LiPtScSi in F-43m (biaxial ε_∥ = -2%, (001) plane) was studied in DFT (r2SCAN), where its ρ equals 7.875 g/cm³, its average nearest-neighbor distance equals 2.662 Å, its min. Si–1NN distance equals 2.662 Å, its longest Si–X distance (X = first-shell neighbor) equals 2.662 Å and its ε_⊥ (normal to the (001) plane) equals 2.353 %. Cu4NbRu in F-43m was studied in DFT (r2SCAN), where its ρ equals 9.834 g/cm³, its average nearest-neighbor distance equals 2.506 Å, its lattice parameter a equals 6.714 Å and its mean bond length between the Ru site and its 16 nearest neighbours equals 2.814 Å. Within r2SCAN+D3(BJ), GeBiSe3 in R-3 is found to have a ρ of 6.189 g/cm³, an average nearest-neighbor distance of 2.490 Å, a lattice parameter a of 6.869 Å, a lattice constant c of 20.43 Å and a mean bond length between the Ge site and its 4 nearest neighbours of 2.373 Å. Within r2SCAN+D3(BJ), PtSSe7Zr3 in P3m1 is found to have a ρ of 6.049 g/cm³, an average nearest-neighbor distance of 2.622 Å, a lattice parameter a of 3.748 Å, a lattice constant c of 23.77 Å and a mean bond length between the Pt site and its 6 nearest neighbours of 2.517 Å. AgCuZn2 in Pmmn was studied in DFT (r2SCAN), where its ρ equals 8.924 g/cm³, its average nearest-neighbor distance equals 2.625 Å, its lattice parameter a equals 4.346 Å, its unit cell dimension b equals 5.462 Å, its lattice constant c equals 4.738 Å and its mean bond length between the Ag site and its 12 nearest neighbours equals 2.726 Å. Within DFT (r2SCAN), Rb2CdZnAs2 in P-6m2 is found to have a ρ of 4.513 g/cm³, an average nearest-neighbor distance of 2.934 Å, a lattice parameter a of 4.418 Å, a lattice constant c of 10.85 Å and a mean bond length between the As site and its 3 nearest neighbours of 2.551 Å. ordered AlAs0.75Sb0.25 in P-4m2 was studied in DFT (r2SCAN), where its ρ equals 3.862 g/cm³, its average nearest-neighbor distance equals 2.496 Å, its lattice parameter a equals 4.105 Å, its lattice constant c equals 11.60 Å and its mean bond length between the Al site and its 4 nearest neighbours equals 2.514 Å. CdPbSSe in P3m1 was studied in DFT (r2SCAN), where its ρ equals 5.682 g/cm³, its average nearest-neighbor distance equals 2.699 Å, its lattice parameter a equals 4.283 Å, its lattice constant c equals 23.77 Å and its mean bond length between the Pb site and its 4 nearest neighbours equals 2.920 Å. Hf4CN in I-4m2 was studied in DFT (r2SCAN), where its ρ equals 12.77 g/cm³, its average nearest-neighbor distance equals 2.240 Å, its lattice parameter a equals 4.500 Å, its lattice constant c equals 9.501 Å and its mean bond length between the Hf site and its 3 nearest neighbours equals 2.249 Å. Within DFT (PBEsol), Ca2O6ScTa in I4/m is found to have a ρ of 5.475 g/cm³, an average nearest-neighbor distance of 2.075 Å, a lattice parameter a of 5.515 Å, a lattice constant c of 8.020 Å and a mean bond length between the Ca site and its 8 nearest neighbours of 2.598 Å. Within DFT (r2SCAN), LaYO3 in P21/m is found to have a ρ of 4.897 g/cm³, an average nearest-neighbor distance of 2.213 Å, a lattice parameter a of 5.818 Å, a unit cell dimension b of 3.965 Å, a lattice constant c of 8.256 Å and a conventional unit-cell parameter β of 100.8 degrees. NbRu2Al in Fm-3m (-0.8% uniaxial strain along [001]) was studied in DFT (r2SCAN), where its ρ equals 9.213 g/cm³, its average nearest-neighbor distance equals 2.661 Å, its min. Ru–1NN distance equals 2.661 Å, its longest Ru–X distance (X = first-shell neighbor) equals 2.661 Å and its mean lateral strain ε_lat equals 0.205 %.